LDA on r2SCAN+rVV10 geometries run on a vacancy of O at the 180° domain wall on (010) in polar orthorhombic (Pca21) HfO2, with the tetragonal pattern kept and the polar layers in register, at -1% biaxial strain across the polar axis, charge 0, defect at (0.25, 0.25, 0.25) of the non-polar parent's cell, 4-fold O site, one defect per 53 Å² of wall, wall moving with oxygen staying in its cation tetrahedron (remark: not checked against measurements) finished: overall barrier to wall passage through the defect, lower-barrier direction = 0.214 eV, overall barrier to wall passage through the defect, higher-barrier direction = 0.214 eV
r2SCAN on r2SCAN+rVV10 geometries run on N impurity replacing O at the 180° DW on (010) in the polar o-phase (Pca2_1) of ZrO2, tetragonal mode in phase across the wall, in-register polar layers, -1 charge state, defect position (0.25, 0.75, 0.25) in nonpolar parent cell units, O site of coordination number 3, one defect every 54 Å² of wall, non-crossing wall motion (O within its cation tetrahedron) (remark: not checked against measurements; the wall slides freely from some places; uncorrected for its images' field, which can attract the wall) finished: overall barrier to wall passage through the defect, lower-barrier direction = 0.411 eV, overall barrier to wall passage through the defect, higher-barrier direction = 0.421 eV